Simulation summary

[RPBE-D3//r²SCAN+rVV10] C2H4 on Cl-terminated Si0.5Ge0.5(100)-(2×1), with one Cl per dimer atom, molecularly adsorbed at 0.82 per nm² (remark: not checked against measurements; one random arrangement of the alloy; at best metastable, as a reacted form is lower in r2SCAN+rVV10): adsorption energy, negative when adsorption is favourable = -0.17 eV
[rev-vdW-DF2] CH3NCH2 surface species on an WSi2(112) slab (tetragonal, Si-terminated) (remark: this method missed its lab check; the surface itself rearranges): surface binding energy of the adsorbate, Eb (negative if bound) = -1.72 eV, E_form (ref. CH4(g), NH3(g), H2(g)) = 1.39 eV
[r²SCAN+rVV10] Hf(OEt)4 adsorbed on amorphous Si3N4 with 4.3 NH2 and 4.3 NH per nm², coverage 0.43 per nm², intact (remark: not checked against measurements; one small patch, and a learned potential made the glass; counts from the monomer, though the vapour can be largely dimers; the surface is metastable, as it has a lower form): adsorption energy, negative when adsorption is favourable = -2.23 eV
[r²SCAN+rVV10] atomic F adsorbed on bare IrO2(110), coverage 0.83 per nm² (remark: this method missed its lab check; the thin slab distorts): adsorption energy, negative when adsorption is favourable = -4.28 eV, E_ads (vs. ½ F2) = -3.42 eV
[r²SCAN+rVV10] benzotriazole adsorbed on Si(100)-(2×1), with one Cl on each dimer atom, coverage 0.85 per nm², intact (remark: not checked against measurements): adsorption energy, negative when adsorption is favourable = -0.43 eV
[RPBE-D3//r²SCAN+rVV10] PH3/fluorinated w-ZnO(10-10) (11.9 F nm⁻²), molecularly adsorbed at 0.75 per nm² (remark: not checked against measurements; the surface is metastable, as it has a lower form; a bond of the surface opens): adsorption energy, negative when adsorption is favourable = -0.74 eV
[RPBE-D3//r²SCAN+rVV10] Ta(NtBu)(NMe2)3 adsorbed on hydroxylated α-Al2O3(0001), with 15.3 bridging OH per nm², molecularly adsorbed at 0.73 per nm² (remark: not checked against measurements): adsorption energy, negative when adsorption is favourable = -1.18 eV
[rev-vdW-DF2] tBuOH adsorbed on bare Cu(111), molecularly adsorbed at 1.14 per nm² (remark: the same calculation in r2SCAN+rVV10 missed its lab check): adsorption energy, negative when adsorption is favourable = -0.56 eV